Calculated properties

initially bare TiN(100), then modified (N replaced by 2 O: 8.4 per nm²), recoil ejection of O from the surface, single trajectory, topmost O bonded to 2 Ti atoms of the slab and given 11.01 eV of kinetic energy along the outward normal, 0.71 nm² supercell, T = 0 K | r²SCAN molecular dynamics | restoring force on the oxygen atom at t = 4.76 fs 4.38 eV/Å | restoring force on the oxygen atom at t = 10.06 fs 5.78 eV/Å | restoring force on the oxygen atom at t = 15.39 fs 4.93 eV/Å | restoring force on the oxygen atom at t = 23.5 fs 2.27 eV/Å | restoring force on the oxygen atom at t = 33.53 fs 1.45 eV/Å | restoring force on the oxygen atom at t = 43.43 fs 0.90 eV/Å
fluorinated monoclinic HfO2(001), with 7.6 bridging F per nm², recoil ejection of O from the surface, O atom 1.71 Å below the topmost atom, with 3 O-Hf bonds to the surface, 12.16 eV recoil along the outward surface normal, 1.06 nm² cell, 0 K, single trajectory | r²SCAN molecular dynamics | restoring force on the oxygen atom at t = 4.51 fs 2.67 eV/Å | restoring force on the oxygen atom at t = 9.29 fs 4.03 eV/Å | restoring force on the oxygen atom at t = 13.69 fs 5.29 eV/Å | restoring force on the oxygen atom at t = 19.94 fs 2.74 eV/Å | restoring force on the oxygen atom at t = 27.4 fs 2.60 eV/Å | restoring force on the oxygen atom at t = 34.73 fs 2.17 eV/Å
fluorinated monoclinic ZrO2(001), with 7.5 bridging F per nm², recoil ejection of O from the surface, O atom 0.22 Å below the topmost atom, with 2 O-Zr bonds to the surface, 10.43 eV recoil along the outward surface normal, 1.07 nm² cell, 0 K, single trajectory | r²SCAN molecular dynamics | restoring force on the oxygen atom at t = 4.94 fs 5.70 eV/Å | restoring force on the oxygen atom at t = 10.75 fs 6.13 eV/Å | restoring force on the oxygen atom at t = 16.94 fs 2.33 eV/Å | restoring force on the oxygen atom at t = 25.94 fs 1.90 eV/Å | restoring force on the oxygen atom at t = 36.87 fs 1.16 eV/Å | restoring force on the oxygen atom at t = 49.99 fs 0.66 eV/Å
rearranged form of amorphous SiO2 with OH, recoil ejection of O from the surface, O atom 1.59 Å below the topmost atom, with 2 O-Si bonds to the surface, 12.58 eV recoil along the outward surface normal, 1.45 nm² cell, 0 K, single trajectory | r²SCAN molecular dynamics (remark: a learned potential made the glass) | restoring force on the oxygen atom at t = 56.79 fs 0.29 eV/Å | restoring force on the oxygen atom at t = 68.79 fs 0.06 eV/Å | restoring force on the oxygen atom at t = 82.29 fs 0.03 eV/Å | restoring force on the oxygen atom at t = 94.29 fs 0.04 eV/Å
bare rutile SnO2(110), recoil ejection of O from the surface, single trajectory, topmost O bonded to 2 Sn atoms of the slab and given 6.169 eV of kinetic energy along the outward normal, 1.29 nm² supercell, T = 0 K | r²SCAN molecular dynamics | restoring force on the oxygen atom at t = 6.53 fs 4.99 eV/Å | restoring force on the oxygen atom at t = 14.99 fs 2.75 eV/Å | restoring force on the oxygen atom at t = 26.75 fs 1.69 eV/Å | restoring force on the oxygen atom at t = 40.36 fs 0.77 eV/Å | restoring force on the oxygen atom at t = 61.36 fs 0.19 eV/Å